Compound & Space group & System & Method & Result \\
\hline
Ag3TaTe4 & P-43m & - & r²SCAN & mass per unit volume 6.29 g/cm³; E_compound − E_competing phases -51 meV/atom; E_coh 3.48 eV per atom \\
Zn₂GaO₂N (110) surface & No. 36 & - & r²SCAN & surface formation energy 1.4 J/m^2 \\
Y₅Ni₁₀Al₂ & No. 44 & compare: mixture & PBEsol against the same mixture relaxed again & PBEsol energy relative to the mixture of competing phases 62 meV/atom \\
B₇AsP₆ & No. 146 & - & r²SCAN & atomic volume 12 A^3/atom \\
V₂W₉Sn & No. 139 & - & r²SCAN & E_form 0.0 eV per atom \\
MoTeO6 & P-1 & - & r²SCAN & E_form -1.5 eV per atom \\
Ti5O(AsO4)6 & P-31c & - & HSE06 & E_form -2.0 eV per atom \\
Ir₂SiS₃ & No. 7 & - & r²SCAN+rVV10 & E_form -0.6 eV per atom \\
LiMnPd₁₄S₁₆ & No. 8 & - & r²SCAN & mass per unit volume 6.15 g/cm³; E_compound − E_competing phases 48 meV/atom; E_coh 3.93 eV per atom \\
BaBi₂O₆ & No. 162 & - & r²SCAN & atomic volume 17 A^3/atom \\
K₂PaTaO₆ & No. 225 & - & r²SCAN & energy gain on self-trapping of an excess electron 0.96 eV; electron polaron level below the CBM 1.82 eV; E_ST (electron localised on a metal or metalloid) 0.96 eV \\
RbB₄N₄ & No. 187 & - & r²SCAN & mass per unit volume 1.71 g/cm³; E_compound − E_competing phases 29 meV/atom; E_coh 6.16 eV per atom; density of states at the Fermi level 0.09 per eV per atom \\
Ca₃TeSeS (010) surface & No. 44 & - & r²SCAN & E_vac − E_VBM 4.5 eV \\
Nb₁₈O₁₉ & No. 123 & - & r²SCANh & mass per unit volume 7.24 g/cm³; E_compound − E_competing phases 30 meV/atom \\
Mn₂Sc₃AlO₈ & No. 198 & - & r²SCAN+U & net magnetization 0.0 Bohr magnetons per atom \\
CrB4 & Pnnm & - & revTPSS & E_form -0.3 eV per atom \\